crystal	symmetry	system	method	remark	result
V3W2Si3	P3, trigonal	-	DFT-r2SCAN	-	density 9.25 g/cc; energy above the convex hull of competing phases 54 meV per atom; cohesive energy of the solid 5.92 eV per atom; total DOS at the Fermi energy 0.58 per eV per atom
Cu6GaAl	P4/mmm, tetragonal	(112) slab	RPBE	-	RPBE-calculated hydrogen adsorption energy ΔE_H* -0.13 eV; E_ads of CH3 (RPBE) 1.11 eV; DFT-RPBE adsorption energy of atomic hydrogen minus that of CH3 -1.24 eV
RbBaBiF6	Imm2	-	DFT-r2SCAN	-	V/N 18.4 Å3/atom
Na5C2H3Cl5	P2/m, monoclinic	spin polarization neglected	DFT-r2SCAN	-	V/N 17.3 Å3/atom
Sr3Sn4Se7	P1, triclinic	-	DFT-HSE06	-	calculated Eg^dir 1.21 eV
FeGa2	I4/mmm	-	DFT-r2SCAN	-	total magnetic moment per atom 0.00 μ_B/atom
CsW2As2	I4/mmm	-	DFT-r2SCAN	-	total magnetic moment per atom 0.00 μ_B/atom
ZnTe, doped with 10^20.7 cm⁻³ Li and 10^19.5 cm⁻³ S, grown at 1000 °C with anion share 1	-	-	VASP (PBEsol)	in holes, at the solubility limit	log10 of the doping limit per cubic centimeter 20.47
delafossite LuAgO2	R-3m	-	r²SCAN+rVV10	-	enthalpy of formation -2.50 eV per atom
threefold vacancy beside Ti and Sr in HfO2 at Δμ(O) = −2 eV	-	-	VASP (PBEsol, Makov-Payne)	Fermi level 2 eV below the conduction edge	defect formation energy 1.92 eV
Ra3ScRhO6	C2/m	(100) surface	DFT-r2SCAN	-	ionisation energy 2.65 eV
0.7-µm-thick AlAs layer doped at 1 × 10¹⁵ cm⁻³	-	-	VASP (mBJ)	-	reverse bias at breakdown 37.1 V; electron drift speed at breakdown 0.634 10⁷ cm/s; field giving 10⁴ impact ionizations per hole per centimeter 0.589 MV/cm